First-principles data

Q: What does GGA-PBEsol give for CoPtCu (Imm2, orthorhombic)?
A: The volume is 12.4 Å³/atom.